Simulation summary

r2SCAN+U predicts that RbAgMnF<sub>7</sub> (space group No. 163) has a magnetic moment per atom of 0.0 μB/atom.

r²SCAN predicts that HfZrO<sub>2</sub> (space group No. 174) has a density ρ of 9.87 g/cm3, a ΔE vs. competing phases of 29 meV/atom, a cohesive energy of 7.29 eV/atom and a DOS at the Fermi level of 0.02 per eV per atom.

In experiments on AgBi3S5 (C2/m), the density is 6.72 g/cm³ (calculated from measured unit cell, X-ray density). DFT-LDA gives AgBi3S5 (space group C2/m) a density ρ of 7.11 g/cm3.

r2SCAN+rVV10 predicts that BiAuOI2 (space group Cmme) has a mean atomic volume of 27 Å3/atom.

When AuAl (phase not stated) is measured, the formation enthalpy is -18.5 kcal/mol, or -0.401 eV/atom (298 K). GGA-PBE gives AuAl (space group No. 198) a formation energy per atom of -0.3 eV/atom.

HSE predicts that MgAl2O(BO3)2 (space group R-3c) (remark: without LO-TO splitting) has a highest optical phonon frequency at Γ of 1303 1/cm.

r²SCAN gives Rb<sub>2</sub>Ca<sub>9</sub>Se<sub>9</sub> (space group No. 139) a magnetic moment per atom of 0.0 μB/atom.

HSEsol gives LiBF<sub>4</sub> (space group No. 121) a calculated E<sub>g</sub> of 10.9 eV.

r²SCAN gives NaC<sub>4</sub>N<sub>3</sub> (space group No. 2) a calculated E<sub>g</sub>^dir of 4.01 eV.

GGA-PBE predicts that TiS (space group No. 221) has a magnetic moment per atom of 0.0 μB/atom.

r²SCAN predicts that MgRuInSn (space group No. 102) (spin polarization neglected) has a formation energy per atom of -0.2 eV/atom.

HSE predicts that Na<sub>2</sub>PtP<sub>2</sub> (space group No. 14) has a calculated E<sub>g</sub> of 0.8 eV.

When BiNbO4 (phase not stated) is measured, the band gap is 3.5 eV. HSE gives BiNbO4 (space group I41/amd) a calculated E<sub>g</sub> of 3.8 eV.

r²SCAN predicts that Sc2Zr3Ga3 (space group P63/mcm) (no spin) has a density ρ of 5.84 g/cm3, a cohesive energy of 4.78 eV/atom and a DOS at the Fermi level of 0.822 per eV per atom.

r²SCAN gives Cs<sub>3</sub>AgCoO<sub>4</sub> (space group No. 12) a calculated E<sub>g</sub> of 1.3 eV.

r²SCAN predicts that GdIr2 (space group P63/mmc) has a calculated E<sub>g</sub> of 0.0 eV.